Simulation summary

| Compound | Symmetry | Theory | Bulk modulus K [GPa] |
|---|---|---|---|
| ZnInAlSe3Te | P1, triclinic | PET-OMAD-S (machine-learned potential) | 36 |
| YHfAs | P4/nmm | DFT (PBEsol) | 104 |
| TaB3 | C2/m, monoclinic | PET-OMat-S (machine-learned potential) | 212 |
| HgZn7S8 | P3m1, trigonal | Stillinger-Weber (force field) | 76 |
| Y2AgSn | Fm-3m | DFT (r2SCAN) | 72 |
| Sr2AgSn3 | Cm, monoclinic | DFT (PBEsol) | 45 |
| Ti3InB4 | Pmmm | MACE-MPA-0 (machine-learned potential) | 186 |
| AgZn2GaTe4 | I-42m, tetragonal | PET-OMat-S (machine-learned potential) | 41 |
| CsRb3TeSe | I2_12_12_1, orthorhombic | N12 | 12 |
| NbWSi2C4 | P3m1 | PET-OMAD-S (machine-learned potential) | 213 |
| Cs3F2Cl | P-3m1, trigonal | PET-MAD-S 1.6 (machine-learned potential) | 21 |
| Na2CdSiSe4 | I-4, tetragonal | DFT (PBEsol) | 26 |
| Al3PBi2 | P3m1 | SevenNet-l3i5 (machine-learned potential) | 47 |
| AcLuTe3 | Cmcm, orthorhombic | MACE-MPA-0 (machine-learned potential) | 43 |
| LaScSi | I4/mmm, tetragonal | PET-OMAD-S (machine-learned potential) | 69 |
| CsLiZrF6 | P312 | hybrid DFT (HSE06) | 22 |
| Ga5N4As | I-4m2, tetragonal | DFT (PBEsol) | 147 |
| In3Ga3Sb2As4 | Cm, monoclinic | PET-MAD-S 1.6 (machine-learned potential) | 53 |
| Hf4Ga2CN | P-3m1, trigonal | DFT (PBEsol) | 158 |
| LaLuY2O6 | Pm, monoclinic | SevenNet-l3i5 (machine-learned potential) | 128 |
| HfZr2S3Se3 | P3m1 | rVV10 | 37 |
| MgHfNi2 | Fm-3m, cubic | SevenNet-0 (machine-learned potential) | 144 |
| Hg2Zn3S4Se | Imm2, orthorhombic | PET-OMat-S (machine-learned potential) | 58 |
| InGaPAs | P3m1, trigonal | DFT (r2SCAN) | 70 |
| TiNiSb | P6_3mc, hexagonal | PET-OMat-S (machine-learned potential) | 116 |
| NbP2 (niobium diphosphide) | C2/m, monoclinic | DFT (PBEsol) | 167 |
| CuGa3Bi2Te2 | P-4m2, tetragonal | DFT (PBEsol) | 47 |
| BiInO2S | P4mm, tetragonal | BEEF-vdW | 79 |
| TaMoGe2Si2 | C2/m, monoclinic | DFT (PBEsol) | 187 |
| ZnCdOS | Cc, monoclinic | MACE-MPA-0+D3(BJ) (machine-learned potential) | 88 |
| MgAg2Zn3 | P6/mmm | PET-OMAD-S (machine-learned potential) | 85 |
| LuZr3In2 | P-3m1, trigonal | HSEsol | 96 |